Simulation summary

Compound & Space group & System & Method & Remark & Result \\
\hline
tetragonal Al$_{3}$N$_{2}$As & I$\bar{4}$m2 & on the lattice of Ga3N2As & DFT (r2SCAN) & - & density of states within about 0.2 eV of the Fermi level 0.066 states/eV per atom \\
ordered ZrS0.5Se0.5Te & P3m1, trigonal & - & r2SCAN+rVV10 & - & density of states within about 0.2 eV of the Fermi level 0.117 states/eV per atom \\
orthorhombic Ru$_{2}$NbTi & Cmcm & - & DFT (LDA) & doubtful: the average over energy may be far from the value at the Fermi level itself, and can even change the other way & density of states within about 0.2 eV of the Fermi level 1.124 states/eV per atom \\
Pd2PtSn & P4/mmm & -4.5% biaxial strain in the (001) plane, other dimensions held & DFT (PBEsol) & doubtful: the average over energy may be far from the value at the Fermi level itself, and can even change the other way & density of states within about 0.2 eV of the Fermi level 0.280 states/eV per atom \\
Y2MoNbSi2 & P-4m2 & - & hybrid DFT (HSE06) & doubtful: the cells may be in different spin or electronic states, so their differences needn't come from the stated change & density of states within about 0.2 eV of the Fermi level 0.350 states/eV per atom \\
Ir2CoNi & I-4m2 & - & DFT (LDA) & - & density of states within about 0.2 eV of the Fermi level 1.181 states/eV per atom; mean Fermi velocity 3.367 10⁵ m/s \\
AgNiP & P-6m2 & - & WC & - & density of states within about 0.2 eV of the Fermi level 0.653 states/eV per atom; mean Fermi velocity 4.116 10⁵ m/s \\
tetragonal InZrSc$_{2}$ & P4/mmm & +2% biaxial strain in the (001) plane & mBEEF & - & density of states within about 0.2 eV of the Fermi level 0.874 states/eV per atom; mean Fermi velocity 3.311 10⁵ m/s; energy relative to the unstrained cell 4.316 meV/atom; mean in-plane stress, positive in tension 0.867 GPa \\
cubic MoVNb$_{2}$ & Fm$\bar{3}$m & - & DFT (r2SCAN) & - & density of states within about 0.2 eV of the Fermi level 1.247 states/eV per atom; mean Fermi velocity 5.011 10⁵ m/s \\
cubic CuTi$_{3}$ & Pm$\bar{3}$n & on the lattice of Ti3Pd & BEEF-vdW & doubtful: the average over energy may be far from the value at the Fermi level itself, and can even change the other way & density of states within about 0.2 eV of the Fermi level 1.418 states/eV per atom \\
tetragonal Sn$_{2}$IrRhBa & I$\bar{4}$m2 & - & r2SCAN+rVV10+SOC & - & density of states within about 0.2 eV of the Fermi level 0.358 states/eV per atom \\
hexagonal InTi$_{4}$GeC$_{2}$ & P$\bar{6}$m2 & - & hybrid DFT (HSE06) & - & density of states within about 0.2 eV of the Fermi level 0.296 states/eV per atom \\
tetragonal V$_{3}$S$_{2}$ & I4/mmm & - & SCAN+rVV10 & - & density of states within about 0.2 eV of the Fermi level 0.666 states/eV per atom \\
InRu2Al3 & P4/mmm & - & WC & - & density of states within about 0.2 eV of the Fermi level 0.290 states/eV per atom \\
tetragonal ZrVCN & I4$_{1}$md & on the lattice of VNbCN & DFT (PBEsol) & - & density of states within about 0.2 eV of the Fermi level 0.541 states/eV per atom \\
Cu3Ni & Fm-3m & on the lattice of Cu3Al & DFT (LDA) & - & density of states within about 0.2 eV of the Fermi level 0.428 states/eV per atom; mean Fermi velocity 5.711 10⁵ m/s; largest spin moment on one atom 0.000 μB \\
hexagonal ZnTi$_{2}$N & P6$_{3}$/mmc & +2% biaxial strain in the (0001) plane, other dimensions held & r2SCAN+rVV10 & - & density of states within about 0.2 eV of the Fermi level 0.441 states/eV per atom; energy relative to the unstrained cell 12.38 meV/atom; mean in-plane stress, positive in tension 7.543 GPa \\
La2YSc & Pmmm & - & rev-vdW-DF2 & - & density of states within about 0.2 eV of the Fermi level 1.201 states/eV per atom; mean Fermi velocity 3.006 10⁵ m/s \\
tetragonal Al$_{2}$CoLaAg & P4/mmm & on the lattice of MgLaCoAl2 & DFT (LDA) & - & density of states within about 0.2 eV of the Fermi level 0.660 states/eV per atom; largest spin moment on one atom 0.000 μB \\
BaAuZn2Sn & I4mm & - & vdW-DF3-opt1 & - & density of states within about 0.2 eV of the Fermi level 0.404 states/eV per atom \\
tetragonal ZnPb$_{2}$MgSe$_{4}$ & P$\bar{4}$2m & on the lattice of MgCd2ZnSe4 & DFT (PBEsol) & - & density of states within about 0.2 eV of the Fermi level 0.036 states/eV per atom \\
Si4GeSn3 & P2 & +2.4% uniaxial strain along [001], other dimensions held & SOGGA & - & density of states within about 0.2 eV of the Fermi level 0.049 states/eV per atom; energy relative to the unstrained cell 4.408 meV/atom; uniaxial stress, positive in tension 2.432 GPa \\
Ge6SiC & P3m1 & - & DFT (r2SCAN) & - & density of states within about 0.2 eV of the Fermi level 0.059 states/eV per atom \\
rock salt zirconium nitride & Fm$\bar{3}$m & -2.4% biaxial strain in the (111) plane & AM05 & - & density of states within about 0.2 eV of the Fermi level 0.310 states/eV per atom; mean Fermi velocity 10.23 10⁵ m/s; mean in-plane stress, positive in tension -11.32 GPa \\
tetragonal RhNb & P4/mmm & -0.8% biaxial strain in the (100) plane & DFT (LDA) & - & density of states within about 0.2 eV of the Fermi level 0.790 states/eV per atom; mean Fermi velocity 6.243 10⁵ m/s; energy relative to the unstrained cell 2.708 meV/atom; mean in-plane stress, positive in tension -3.720 GPa \\
tetragonal Ru$_{2}$VZr & P4/mmm & - & WC & - & density of states within about 0.2 eV of the Fermi level 1.218 states/eV per atom; mean Fermi velocity 2.296 10⁵ m/s \\
tetragonal RhLaGe & P4/nmm & - & vdW-DF3-opt1 & - & density of states within about 0.2 eV of the Fermi level 0.964 states/eV per atom \\
W7Ir & C2/m & - & HISS & - & density of states within about 0.2 eV of the Fermi level 0.512 states/eV per atom \\
tetragonal PdBa$_{2}$ & I4/mmm & on the lattice of Sr2Pd & r2SCAN-L & - & density of states within about 0.2 eV of the Fermi level 0.855 states/eV per atom; mean Fermi velocity 3.187 10⁵ m/s \\
monoclinic Cu$_{2}$Te$_{2}$S & C2/m & - & optB86b-vdW & - & density of states within about 0.2 eV of the Fermi level 0.439 states/eV per atom \\
tetragonal Ni$_{3}$Au$_{2}$ & I4/mmm & at 3 GPa & DFT (r2SCAN) & - & density of states within about 0.2 eV of the Fermi level 0.962 states/eV per atom; spin polarisation near the Fermi level -64.41 %; largest spin moment on one atom 0.697 μB \\
monoclinic TaHfCa$_{2}$Sb$_{4}$ & P2/m & - & rVV10 & - & density of states within about 0.2 eV of the Fermi level 0.522 states/eV per atom \\